Q: What does PBEsol give for B_i at the Σ3(111)[11̄0] STGB in bcc W (1 B atom per 0.17 nm² of GB, loaded normal to the GB at 0 K, lateral dimensions fixed, 30-site bicrystal, minimum width 4.5 Å, GB spacing 14 Å, strain relative to the clean bicrystal length, tension positive) (remark: not fully relaxed)?
A: The σ_nn(ε = 24%) is 27.2 GPa.